First-principles data

| formula | symmetry | functional | remark | E_form [eV/atom] |
|---|---|---|---|---|
| HfAuCuZn intermetallic | F-43m | r²SCAN | - | -0.32 |
| Ti3GaC (titanium gallium carbide) | Pm-3m | HSE | - | -0.73 |
| Bi2OSe2 | C2/m | SevenNet-0+D3(BJ) (machine-learned potential) | - | -0.68 |
| SnN3Cl | P21/m | r²SCAN | - | 0.02 |
| Mg5CdPt4Au2 | I4/mmm | PET-OMat-S (machine-learned potential) | - | -0.68 |
| CaYCuGa intermetallic | F-43m | WC | - | -0.34 |
| Y2SnN2 (yttrium tin nitride) | I4/mmm | MACE-MPA-0 (machine-learned potential) | doubtful: it relaxed to a cell whose proportions differ from the given one's by over 8% | -1.17 |
| TiAg5 intermetallic | P4/mmm | HSE | doubtful: it includes the strain energy of another functional's geometry | 0.08 |
| BaMgC4 (barium magnesium carbide) | Cmmm | SCAN | - | 0.21 |
| Mg4Sn3GeAs8 | P1 | DFT-LDA | doubtful: it includes the strain energy of another functional's geometry | -0.25 |
| CsTiO6Br | P312 | MACE-MPA-0 (machine-learned potential) | - | -1.21 |
| TaNb3PN3 | Cm | optB88-vdW | doubtful: it includes the strain energy of another functional's geometry | -1.07 |
| Nb5Ga | Cmmm | r²SCAN | - | -0.15 |
| Mg3HgTe4 | P-43m | r2SCAN+D3(BJ) | - | -0.81 |
| Hf3ZrC2N2 | Pmm2 | BEEF-vdW | - | -1.40 |
| ZrIr2Cu intermetallic | P4/mmm | r2SCAN+rVV10 | - | -0.59 |
| Zr3VN4 (zirconium vanadium nitride) | Pmm2 | mBEEF | doubtful: it includes the strain energy of another functional's geometry | -1.54 |
| tribarium diarsenide | P-3m1 | DFT-LDA | - | -1.12 |
| Ti2MoAl intermetallic | Fm-3m | HSE | doubtful: it includes the strain energy of another functional's geometry | -0.36 |
| ZrRuNiMg intermetallic | F-43m | optB88-vdW | - | -0.40 |
| ScAlF6 (scandium aluminum fluoride) | Fm-3m | GGA-PBEsol | - | -3.77 |
| Bi2As2STe5 | R3m | r2SCAN+rVV10 | - | -0.13 |
| Nb3Zn intermetallic | Pm-3m | PET-OMat-S (machine-learned potential) | - | 0.02 |
| AgCuAl intermetallic | I4mm | PET-OMAD-S (machine-learned potential) | - | -0.12 |